HfSnO4 (I-4m2), +1.6% biaxial strain in the (110) plane by r²SCAN -> V/N 14 Å3/atom
tetragonal ordered FeSn0.5Ge0.5 (P4/mmm, No. 123) by GGA-PBEsol -> average DOS within approximately ±0.2 eV of the Fermi level 0.626 states/eV per atom, Voigt–Reuss–Hill shear modulus 54.18 GPa, Hill-averaged Young's modulus 147.9 GPa, single-crystal elastic constant C11 250.7 GPa, single-crystal elastic constant C12 171.4 GPa, single-crystal elastic constant C13 122.2 GPa
hexagonal Hf2InN (P63/mmc, No. 194), +3% biaxial strain in the (11-20) plane by HSE -> average DOS within approximately ±0.2 eV of the Fermi level 0.313 states/eV per atom, strain-induced change in total energy 28.06 meV atom⁻¹, direction-averaged in-plane stress σ_ip (positive for tension) 8.654 GPa
BaAuZn2Si (I4mm) by AM05 -> ΔE_f -0.4 eV atom⁻¹
hexagonal ordered GaTe0.5S0.5 (P63mc, No. 186) by r²SCAN+D3(BJ) -> calculated band gap 1.1 eV
orthorhombic Mg2Cd3ZnS6 (C222, No. 21) by HSE -> calculated band gap 3.0 eV
SnCdS2 (P-3m1) by PBEsol0 -> calculated band gap 1.1 eV
tetragonal NaK2AgO2 (I4/mmm, No. 139) by GGA-PBEsol -> hole conductivity effective mass (directional harmonic mean) 2.138 mₑ, Voigt–Reuss–Hill shear modulus 18.10 GPa, Hill-averaged Young's modulus 46.39 GPa, single-crystal elastic constant C11 60.09 GPa, single-crystal elastic constant C12 11.49 GPa